DFT results

crystal & theory & bulk modulus B$_0$ [GPa] \\
\hline
terlinguaite (Hg$_2$OCl) & r²SCAN & 55 \\